DFT results

Compound	Theory	Remark	Result
amorphous BaO on GaP	r²SCAN with hybrid band edges	a learned potential made the glass; this method failed its lab check	electron barrier 0.433 eV
monolayer BiOCl on TiN(110)	r²SCAN+rVV10 with HSE06 band edges	the sheet didn't stay whole; this method failed a lab check: a barrier's change between two contacts, against spectra	electron barrier -0.175 eV
Sc$_{5}$Si$_{3}$/F-terminated diamond (111) Schottky junction	r²SCAN with HSE06 band edges	this method failed its lab check	electron barrier 0.52 eV
PbSe (100) [Fm$\bar{3}$m] covered by WC (10$\bar{1}$0) [P$\bar{6}$m2]	r²SCAN+rVV10 with HSE06 band edges	this method failed a lab check: a barrier's change between two metals on one substrate	electron barrier 0.02 eV; hole barrier 0.13 eV
Ag (111)/ML Bi$_{2}$Se$_{3}$ contact	r²SCAN+rVV10 with HSE06 band edges	this method failed a lab check: a barrier's change between two contacts, against spectra	electron barrier -1.011 eV; hole barrier 1.783 eV
As (0001)/ML Bi$_{2}$Te$_{3}$ contact	r²SCAN+rVV10 with HSE06 band edges	this method failed a lab check: a barrier's change between two contacts, against spectra	electron barrier -0.721 eV; hole barrier 1.158 eV
Pt (111)/ML PbI$_{2}$ contact	r²SCAN+rVV10 with HSE06 band edges	this method failed a lab check: a barrier's change between two contacts, against spectra	electron barrier 0.414 eV
Bi$_{2}$GeO$_{5}$ (100) [Cmc2$_{1}$] covered by HfGe$_{2}$ (010) [Cmcm]	r²SCAN+rVV10 with HSE06 band edges	this method failed a lab check: a barrier's change between two metals on one substrate	electron barrier 0.66 eV
amorphous Ti0.9Ta0.1O2.05 on monolayer MoSe2	r²SCAN with hybrid band edges	a learned potential made the glass; this method failed its lab check	electron barrier 0.116 eV
PbCl$_{2}$ (001) [Pnma] covered by TaN (10$\bar{1}$1) [P$\bar{6}$m2]	r²SCAN+rVV10 with HSE06 band edges	this method failed a lab check: a barrier's change between two metals on one substrate	electron barrier 0.56 eV
Bi$_{2}$Se$_{3}$O$_{10}$ (100) [C2/c] covered by CoPt (100) [P4/mmm]	r²SCAN+rVV10 with HSE06 band edges	this method failed a lab check: a barrier's change between two metals on one substrate	electron barrier 2.08 eV
ZnAl$_{2}$S$_{4}$ (100) [Fd$\bar{3}$m] covered by Mo$_{5}$Si$_{3}$ (100) [I4/mcm]	r²SCAN+rVV10 with HSE06 band edges	this method failed a lab check: a barrier's change between two metals on one substrate	electron barrier 1.14 eV; hole barrier 2.27 eV
PdSe (110) [P4$_{2}$/mbc] covered by ZrB$_{2}$ (11$\bar{2}$0) [P6/mmm]	r²SCAN+rVV10 with HSE06 band edges	this method failed a lab check: a barrier's change between two metals on one substrate	electron barrier 0.15 eV
Sr$_{2}$ZnN$_{2}$ (001) [I4/mmm] covered by NbP (001) [I4$_{1}$md]	r²SCAN+rVV10 with HSE06 band edges	this method failed a lab check: a barrier's change between two metals on one substrate	electron barrier 1.27 eV; hole barrier 0.35 eV
Pd(001) on LaInO3(010) (orthorhombic perovskite structure)	r²SCAN+rVV10 with HSE06 band edges	-	electron barrier 2.52 eV
amorphous Ti0.9Ga0.1O1.95 on GaN	r²SCAN with hybrid band edges	a learned potential made the glass; this method failed a lab check: barrier for electrons	electron barrier 0.654 eV
PtAs$_{2}$ (100) [Pa$\bar{3}$] covered by Zr$_{5}$Te$_{6}$ (10$\bar{1}$1) [P$\bar{3}$m1]	r²SCAN+rVV10 with HSE06 band edges	this method failed a lab check: a barrier's change between two metals on one substrate	electron barrier 0.25 eV; hole barrier 0.39 eV
ML MoSe$_{2}$ channel with an a-Si$_{0.6}$Ge$_{0.4}$O$_{2}$ dielectric	r²SCAN with hybrid band edges	a learned potential made the glass; this method failed its lab check	electron barrier 1.373 eV; hole barrier 5.37 eV
GeSb$_{2}$Te$_{4}$ (0001) [R$\bar{3}$m] covered by Nd (0001) [P6$_{3}$/mmc]	r²SCAN+rVV10 with HSE06 band edges	this method failed a lab check: a barrier's change between two metals on one substrate; 4f levels left out	electron barrier 0.03 eV; hole barrier 0.09 eV
LaRh$_{3}$/AlGaAs$_{2}$ (001) Schottky junction	r²SCAN with HSE06 band edges	this method failed its lab check	electron barrier 0.66 eV; hole barrier 1.08 eV
Pd (001) on a LiTaO$_{3}$ (11$\bar{2}$0) substrate	r²SCAN+rVV10 with HSE06 band edges	-	electron barrier 1.99 eV
BiS$_{2}$ (10$\bar{1}$) [C2/m] covered by VNi$_{3}$ (101) [I4/mmm]	r²SCAN+rVV10 with HSE06 band edges	this method failed a lab check: a barrier's change between two metals on one substrate	electron barrier 0.68 eV
Ti (0001)/ML BiOBr contact	r²SCAN+rVV10 with HSE06 band edges	the sheet didn't stay whole; this method failed a lab check: a barrier's change between two contacts, against spectra	electron barrier 0.093 eV
Mg$_{3}$La/Ga$_{2}$AsP (001) Schottky junction	r²SCAN with HSE06 band edges	this method failed its lab check	electron barrier 0.63 eV; hole barrier 1.17 eV